crystal & symmetry & functional & result \\
\hline
KAlF4 (potassium tetrafluoroaluminate) & P4/mbm & PBEsol & maximum phonon frequency at Γ (simulation cell) 653.7 cm^-1 \\
RbCuInF6 & P-31c & SevenNet-0 (machine-learned potential) & maximum phonon frequency at Γ (simulation cell) 428.1 cm^-1; total energy with respect to the P312-ordered phase -0.010 meV atom⁻¹ \\
ordered Sn0.5Si0.5O2 & P4_122 & rigid-ion Morse (force field) & maximum phonon frequency at Γ (simulation cell) 1030 cm^-1; total energy with respect to the F-43m-ordered phase 36.74 meV atom⁻¹ \\
K2LiScBr6 & P4/mbm & PET-OMat-S+D3(BJ) (machine-learned potential) & maximum phonon frequency at Γ (simulation cell) 295.2 cm^-1; total energy with respect to the I4/m-ordered phase 50.20 meV atom⁻¹ \\